[hybrid DFT (HSE06)] Zr6FeZn5 (Immm): computed band gap = 0.00 eV
[hybrid DFT (HSE06)] Mg₂CoCuO₆ (R3), at the lattice parameters of Mg₂IrCuO₆ (remark: doubtful): computed band gap = 0.00 eV
[r2SCAN+SOC] Zr₃Rh₂Ga₄ (P6̄), at 16 GPa: computed band gap = 0.00 eV
[WC] Pb5Hf3Ti2O15 (R3m), at 15 GPa: computed band gap = 2.53 eV
[hybrid DFT (HSE06)] HfNi₂Ru₄Zn (Amm2), -0.75% (001) biaxial strain: computed band gap = 0.00 eV
[hybrid DFT (HSE06)] Ag2B2SSe3 (P1), P1 order with 42% unlike pairs: computed band gap = 2.67 eV
[DFT (r2SCAN)] NiSi (Pmmn), [100], [001] shear strain component = +2.4%: computed band gap = 0.00 eV; vs measured: unstrained NiSi (Pnma): band gap 0 eV (metallic, no gap)
[rSCAN] Cr₃B₄ (Immm): computed band gap = 0.00 eV; vs measured: band gap 0 eV (metallic, no gap)
[HSE12s] Sr₂CaRuO₆ (I4/m), -1.6% (001) biaxial strain (remark: doubtful): computed band gap = 0.95 eV
[r2SCAN+D3(BJ)] C₁₀H₉BrClNO₂ (P2₁), at 4 GPa: computed band gap = 3.92 eV
[hybrid DFT (HSE06)] Ag₂C₂N₂SeS (Pm): computed band gap = 3.11 eV
[vdW-DF2] NaTi₂O₄ (Pnma): computed band gap = 0.00 eV